Calculations on orthorhombic GdYGe2 (Amm2) ((100) plane strained biaxially by +1%) with DFT-PBEsol yield a distance from Gd to its farthest first-shell neighbor of 3.229 angstrom and an out-of-plane strain normal to (100) of -0.595 %.